magnesium zinc telluride Mg2ZnTe3 [Cmc21, No. 36]; r2SCAN+rVV10; formation energy: -0.85 eV per atom
TiB12 [Fm-3m], no spin; r2SCAN+rVV10; formation energy: -0.10 eV per atom
silver oxide Ag2O3 [Fdd2, No. 43]; r²SCAN; formation energy: -0.04 eV per atom; vs expt.: formation enthalpy 33.9 kJ/mol (298 K)
Mg3O2(OH)2 [P-3m1, No. 164]; r2SCAN+rVV10; formation energy: -2.39 eV per atom
Tl3BiTe [P21/m]; r²SCAN; formation energy: -0.20 eV per atom
HgAl2Te4 [I-4]; r2SCAN+rVV10; formation energy: -0.45 eV per atom
Sr2GaTaO6 [I4/m]; r2SCAN+rVV10; formation energy: -3.12 eV per atom
potassium aluminum molybdenum oxide KAlMo2O8 [P-3m1, No. 164]; r2SCAN+rVV10; formation energy: -2.45 eV per atom
Ba2RuO3 [Immm]; r²SCAN; formation energy: -2.17 eV per atom
magnesium iridium germanide MgIrGe [Pnma, No. 62]; r²SCAN; formation energy: -0.53 eV per atom
PbCd23Be6Se30 [P1]; HSEsol; formation energy: -0.74 eV per atom
lanthanum platinum arsenide LaPt3As [P4/nmm, No. 129]; r2SCAN+rVV10; formation energy: -0.98 eV per atom
Sr2BN2F [Pnma, No. 62]; r²SCAN; formation energy: -2.04 eV per atom
cadmium zinc sulfide CdZn4S5 [I-4, No. 82]; HSE06+D3; formation energy: -0.91 eV per atom
Mg6MnO8 [Fm-3m]; HSE; formation energy: -2.62 eV per atom
KCu11(PO4)4 [Cm, No. 8]; r2SCANh; formation energy: -1.40 eV per atom